Computed values

| Crystal | Symmetry | Case | Theory | Remark | Mean atomic volume [Å³ per atom] |
|---|---|---|---|---|---|
| CdMnS2 | R3m | - | DFT-PBE | not the ground state | 24.1 |
| LuF$_{3}$ | #164 | -3.6% axial strain in the [0001] direction | DFT-PBE | doubtful | 13.4 |